Calculated properties

AgZn2Ga (P4/mmm), Co_{Zn} center, 1 of 16 replaced by DFT-PBEsol -> substitution energy -0.08 eV